{"compound": "a-InGaZnO4 cooled at a rate of 3 × 10¹² K/s", "system": "O atom (neighbours Ga at 1.78 Å (which has 4 O), Zn at 2.02 Å (4 O), In at 2.18 Å (5 O); 2.22 Å from the defect) at an O vacancy (charge +2; the missing O was bonded to 2 In and 1 Ga; nearest metals In at 2.5 Å, In at 2.6 Å, Ga at 2.6 Å, Ga at 3.2 Å and Zn at 3.2 Å), smeared by 1 eV, energy axis anchored to the peak position measured for ZnO", "method": "LAK with a full core hole on r2SCAN geometries", "remark": "such values missed their lab check; a learned potential made the glass", "O K-edge onset energy (σ = 0.25 Mb) [eV]": 531.46, "intensity-weighted mean energy of the O K-edge absorption (528–548 eV) [eV]": 538.42, "oxygen K-edge absorption peak energy (1st of 3 peaks) [eV]": 533.9, "hν at the 2nd of 3 O K-edge absorption maxima [eV]": 536.6, "oxygen K-edge NEXAFS peak position (3rd peak out of 3) [eV]": 538.3}
{"compound": "methylated a-SiO2 representing SiOCH, with surface densities of 2.8 nm⁻² for Si-CH3 and 1.4 nm⁻² for OH", "system": "RuO4 adsorbed on a full inhibitor layer of HCOOH (bound by HCOOH + OH* → CHO2* + H2O; 1.4 per nm²), 1.45 nm² periodic slab, gas held at 10 Pa", "method": "transition-state theory on HSE06-D3(BJ)//r2SCAN+rVV10", "remark": "not checked against measurements; one patch of a glass that a learned potential made; the slab may have a lower form; with estimated vibrations", "lg θeq for molecular adsorption at 250 °C, with no reactions considered": -6.4}
{"compound": "ruthenium aluminide (RuAl)", "space_group": "Pm-3m, no. 221", "system": "Cl bound to the Al vacancy", "method": "RPBE on rescaled r2SCAN geometries", "remark": "not checked against measurements; the lone vacancy reconstructs, with one Ru atom moved from its own site to a site of Al", "log10 of the vacancy-to-host-atom ratio at which half of the chlorine is trapped at 100 °C": -53.3, "log10 of the vacancy-to-host-atom ratio at which half of the chlorine is trapped at 400 °C": -29.6, "log10 of the vacancy-to-host-atom ratio at which half of the chlorine is trapped at 800 °C": -18.6}
{"compound": "amorphous Si3N4 film surface with NH2 and NH site densities of 4.3 and 4.3 nm⁻², respectively", "system": "reaction Zr(NMe2)4 → ZrC8H24N4* (in which the surface's N-Si bond parts; Zr(NMe2)4 = tetrakis(dimethylamido)zirconium), 1.16 nm² periodic slab, gas held at 10 Pa", "method": "transition-state theory on rev-vdW-DF2//r2SCAN+rVV10", "remark": "this method missed its lab check on sticking probabilities; its edge-sharing tetrahedra may be unusually reactive; one patch of a glass that a learned potential made; other bonds change too; the slab has a lower form; with estimated vibrations", "common logarithm of the net per-site reaction rate in s⁻¹ at 150 °C, competition from other reactions ignored": -10.8, "common logarithm of the net per-site reaction rate in s⁻¹ at 250 °C, competition from other reactions ignored": -10.0, "common logarithm of the net per-site reaction rate in s⁻¹ at 350 °C, competition from other reactions ignored": -9.4, "common logarithm of the net per-site reaction rate in s⁻¹ at 450 °C, competition from other reactions ignored": -9.0}
{"compound": "hydrogenated amorphous carbon (a-C:H, 36 at.% H, C96H54 cell)", "system": "one N2 molecule, lowest-energy interstitial site of one cell, centre 2.15 Å from the nearest pristine host atom, shortest contact with the host N···H 2.16 Å", "method": "r2SCAN+rVV10", "remark": "not checked against measurements; the glass is a bond-switching model; for the intact gas, which may also react with the glass", "gas insertion energy E_ins (w.r.t. the free gas, negative for binding) [eV]": 0.23, "zero-point energy (ZPE) contribution to the energy of solution [eV]": 0.05}
{"compound": "molybdenum (Mo)", "space_group": "Im-3m, no. 229", "system": "substitutional Ga on the Mo site at the 1/2⟨111⟩ edge dislocation, b = 1/2⟨111⟩, ξ ∥ ⟨112⟩, (110) glide plane, defect repeated periodically every 7.7 Å along the line", "method": "PBEsol", "shortest interatomic distance to Ga at the core [Å]": 2.49, "Löwdin charge on Ga at the dislocation core [e]": -0.85, "lowest-energy site to core center distance [Å]": 0.7, "excess Voronoi volume of its most stable site in the clean dislocation core [%]": -3.3}
{"compound": "one Al atom on a free-standing octahedral (1T) PtSe2 monolayer missing one Se atom from the upper face and a nearest Se atom from the lower face", "method": "HSE06+rVV10 on r2SCAN+rVV10 geometries", "remark": "the same calculation in r2SCAN+rVV10 missed its lab check", "adsorption energy at the most stable site, relative to the isolated atom (positive = bound) [eV]": 5.26, "saddle-point energy for passing through, measured from the free-atom limit [eV]": -4.36, "relative energy of the deepest site (zero: adatom on pristine sheet) [eV]": -3.44, "saddle-point energy for permeation through the sheet, relative to an adatom on the pristine sheet [eV]": -2.54}
{"compound": "gas-phase reaction BCl3(thf) → BCl3 + THF", "system": "thf: tetrahydrofuran", "method": "a collision-limit estimate on PBE0-D3(BJ)", "remark": "not checked against measurements; at the collision or kT/h limit", "log10 of the upper-bound first-order rate constant (s⁻¹) in the high-pressure limit at 400 °C": 13.1}
{"compound": "OH adsorbed on a (111) iridium surface already carrying 1.9 ethylcyclopentadienyl ligands per square nanometer", "system": "periodic surface cell of 1.61 square nanometres", "method": "RPBE//rev-vdW-DF2", "remark": "the same calculation in rev-vdW-DF2 missed its lab check on clean surfaces; the clean surface's cell may differ in width", "change in adsorption energy relative to the clean surface (positive = weaker binding) [eV]": 0.10}
{"compound": "tetragonal (P42/nmc) ZrO2 with Ge on 6.25% of the cation sites", "system": "clamped to the polar phase's (001) plane at +2% biaxial strain, in its own lowest orientation, one quasi-random Zr30Ge2O64 cell", "method": "r2SCAN+rVV10", "remark": "the tetragonal cell is distorted, and is tetragonal only on average", "effective coordination number of germanium": 4.0, "mean bond length around Ge [Å]": 1.790, "effective coordination number of zirconium": 6.2, "mean bond length around Zr [Å]": 2.134, "effective coordination number of oxygen": 2.9, "mean bond length around O [Å]": 2.100}
{"compound": "aqueous cleavage of the Si-H bond of Si(OSiH3)(SiH3)(OH)-H (a cluster model of silicon with oxygen) by HF", "system": "extra explicit waters: 3, etchant: 1 M, mechanism: associative, path: alternative to the lowest found", "method": "ωB97M-V/C-PCM//B3LYP-D4", "remark": "this method missed its lab check", "Gibbs free energy barrier at 25 °C (largest rise from the reactants or any preceding minimum) [kJ mol⁻¹]": 74.2}
{"compound": "IrI3* → IrI2* + I* on Al/Ir-terminated IrAl(110)", "method": "optB88-vdW//rev-vdW-DF2", "remark": "the same calculation in rev-vdW-DF2 missed its lab check", "ETS − EIS, with the adsorbed reactant as initial state [eV]": 0.04}